Within HSE06 hybrid DFT, interstitial H near the interface of Al2O3 on As-terminated In0.5Ga0.5As(001) (1.3 Å into the In0.5Ga0.5As from interface 2, the lower As-terminated (001) face of In0.5Ga0.5As against Al2O3, bonded to 1 As at charge +1, bonded to 1 As at charge -1) (remark: one site in one model; one charge is only metastable; not converged with the cell's size; a charge may be bound only by the small cell; this method missed its lab check) is found to have an E(0/-1) − E_V, with E_V of In0.5Ga0.5As of 0.59 eV, an E_C − E_t (0/-1, In0.5Ga0.5As) of -0.07 eV, a trap energy E_T − E_V for the 0/-1 transition, with respect to the a-Al2O3 valence band of 4.17 eV and a conduction band minimum of amorphous Al2O3 minus the (0/-1) charge transition level of 1.26 eV.